ErNi2Al3 (P6/mmm): calculated and measured properties

### Lattice constant a
| source | value | notes |
|---|---|---|
| GGA-PBE | 8.972 Å | calculated |
| measured | 9.01 Å | HoNi2.6Ga2.4 type |

### Lattice constant c
| source | value | notes |
|---|---|---|
| GGA-PBE | 4.058 Å | calculated |
| measured | 4.049 Å | HoNi2.6Ga2.4 type |